First-principles data

Formula	Space group	System	Theory	Remark	Result
gaseous InMe(NMe3)	-	name: methyl(trimethylamine)indium	CCSD(T)//ωB97X-D3(BJ)	not checked against measurements	vertical IP 6.74 eV; AIE 6.44 eV
polar orthorhombic (Pca21) ZrO2 with Ti on 6.25% of the cation sites	-	(111) film at -1% biaxial strain, one quasi-random Zr30Ti2O64 cell, uniform polarization reversal through the tetragonal structure	HSE06 on r2SCAN+rVV10 geometries	-	theoretical band gap (at the transition state) 4.87 eV
rutile TiO₂ with 2 Ti replaced by In and 1 oxygen vacancy in a supercell of 8 formula units	-	lowest arrangement found, stress-free, space group Imm2, the ideal rutile cell's axes a ≤ b	DFT-LDA	the same calculation in r2SCAN+rVV10 missed its lab check; undoped rutile TiO2 comes out much too soft	ω_soft (E ∥ a) 219 1/cm; soft TO mode frequency for E ∥ b 219 1/cm; frequency of the soft mode polarized along c 257 1/cm; fractional soft-mode contribution to ε_ion along a 0.28; soft-mode dielectric strength normalised to the sum over all polar phonons (E ∥ b) 0.28; Δε_soft/ε_ion along c 0.20
bare Rh(111) slab	-	surface Rh atom (bonded to 9 Rh, and to Cl and Al of the adsorbate; 0.1 Å above the adsorbate-free surface's top heavy atom) beside reacted AlMe2Cl (split into CH3AlCl (on Rh) and CH3 (on Rh)), coverage 1.01 per nm²	r2SCAN+rVV10	other products may be lower	min. Rh-Rh bond distance 2.67 Å; max. Rh-Rh bond distance 2.75 Å; Rh–Cl bond length to the adsorbate 2.45 Å; Rh–Al bond length to the adsorbate 2.86 Å
alpha-quartz SiO₂	P3₂21	Hfᵢ center, in the lowest form on its migration path	DFT (PBEsol)	depends on the cell's size; a rival form or path lies close; not checked against measurements	lowest diagonal component of the elastic dipole tensor in its principal axes, for charge state +4 and a Fermi level at the valence band edge (positive if it swells the crystal) -12.1 eV; middle eigenvalue of the elastic dipole tensor, charge state +4, E_F at the valence band maximum (positive for lattice expansion) -3.6 eV; largest eigenvalue of the defect force-dipole tensor at charge +4, with the Fermi level at the valence band edge (positive when the defect expands the lattice) -0.5 eV
dissociative attachment process e + SiCl(OH) → Cl⁻ + Si(OH) in the gas phase	-	-	B2GP-PLYP-D3(BJ)//ωB97X-D3(BJ)	not checked against measurements	thermochemical threshold at 0 K 1.07 eV
RuAl	Pm-3m	Mg migration by the vacancy mechanism, on Ru's site, paired with a vacancy of Ru	optB86b-vdW on r2SCAN geometries	not checked against measurements; an upper bound; activation energies built on it missed their lab check	E_m (3D) 2.23 eV; highest transition-state energy among the impurity hops, referenced to the ground-state impurity–vacancy complex 1.57 eV
polar orthorhombic HfO₂ (space group 29) with cation-site La at 6.25% and compensating O vacancies on 1.56% of the O sublattice	-	(001) film at -2% biaxial strain, one quasi-random Hf30La2O63 cell, single domain, axis 1 the long one and 3 along the polarization as counted from fluorite	DFT (PBEsol)	not checked against measurements	piezoelectric charge constant d33,f of a clamped film, perpendicular to the film plane -2.31 pm/V